Calculated properties

DFT-PBEsol run on GaAlN2 (P3m1), P3m1 atomic arrangement with 50% mixed pairs finished: lattice constant a = 3.146 angstrom, c lattice constant = 15.29 angstrom, mass density = 4.739 g/cm³, average nearest-neighbor distance ⟨dNN⟩ = 1.909 angstrom
bond-order (force field) run on ZnCdTe2 (R3m), (0001) plane strained biaxially by +1.5% finished: energy relative to the unstrained structure = 3.836 meV per atom, mean biaxial stress (tension positive) = 1.271 GPa
DFT-PBE run on PtP2SnSe6 (C2) finished: calculated minimum direct band gap = 0.732 eV
vdW-DF-cx run on WTiS2Se2 (P3m1) finished: cell volume per atom = 19.3 Å³ per atom